## SnMgO2 (P4/nmm)
rev-vdW-DF2 results
enthalpy of formation: -1.99 eV atom⁻¹

## RbLaZr2S6 (#123)
DFT (PBEsol) results
volume per atom: 24.1 Å3/atom

## InGaPSb (#156), at 1.5 gigapascals
DFT (PBEsol) results
volume strain εV: -2.391 %

## ordered W0.5Mo0.5Se2 (#187), ε_biax = +2% in the (0001) plane
GFN1-xTB (tight binding) results
electron band mass: 0.95 m_e

## Ga2AlAs3 (#156), +2% uniaxial strain parallel to [11-20]
DFT-LDA results
computed band gap Eg: 0.62 eV

## MnCoF4 (#115)
PBE+U results
max. atomic spin moment ms: 4.680 μ_B

## InScSTe2, sheet, -2% biaxial strain in its plane
DFT-LDA results
remark: doubtful
workfunction: 4.79 eV

## ordered In0.5Ga0.5Sb (#156), shear strain of +3% between the [11-20] and [1-100] directions
PET-MAD-S 1.6 (machine-learned potential) results
lowest optical-branch frequency at the BZ center (negative for an imaginary mode): 40.78 cm⁻¹